Computed values

Compound & System & Method & Remark & Quadrupole coupling C_Q of ¹⁷O [MHz] & Field-gradient asymmetry η \\
\hline
amorphous InGaZnO₄ & O atom (bonded to 1 In, 1 Ga and 2 Zn; 3.66 Å from the defect) at interstitial H (charge -1; as a hydroxyl; nearest metals Ga at 2.7 Å, In at 2.8 Å, In at 2.8 Å, Zn at 2.9 Å and In at 2.9 Å) & r2SCAN & such values missed their lab check; a learned potential made the glass; it may ionize in a larger cell; metals trap two of the electrons, and in HSE06 such forms are almost never as stable as charge +1 & -1.63 & 0.85 \\